DFT results

PtPd3P in C2/m, (110)-oriented surface, thickness t = 10.6 Å by HSE06 -> density of states within about 0.2 eV of the Fermi level 0.349 states/eV per atom
Nb3IrPt2 in P4/mmm, (101)-oriented surface, thickness t = 10.9 Å by r²SCAN+SOC -> density of states within about 0.2 eV of the Fermi level 0.860 states/eV per atom
FeRh5Ga4 in P4/mmm by r²SCAN+rVV10 -> density of states within about 0.2 eV of the Fermi level 0.368 states/eV per atom, spin polarisation near the Fermi level -24.46 %, largest spin moment on one atom 3.412 μB
PdPtSb2 in P-3m1, (10-10)-oriented surface, thickness t = 3.6 Å by LDA -> density of states within about 0.2 eV of the Fermi level 0.920 states/eV per atom
Hf3NbCN2 in Imm2, (010)-oriented surface, thickness t = 4.5 Å by GAM -> density of states within about 0.2 eV of the Fermi level 0.466 states/eV per atom
Ir8Cu in I4/mmm, (100)-oriented surface, thickness t = 4.0 Å by BEEF-vdW -> density of states within about 0.2 eV of the Fermi level 1.278 states/eV per atom
Ta2VRu5 in Pbam, (100) surface, 10.7 Å film by BEEF-vdW -> density of states within about 0.2 eV of the Fermi level 0.782 states/eV per atom
CoPt2Ni4 in C2/m, (110)-oriented surface, thickness t = 10.0 Å by HISS -> density of states within about 0.2 eV of the Fermi level 0.201 states/eV per atom, spin polarisation near the Fermi level -11.48 %, largest spin moment on one atom 2.490 μB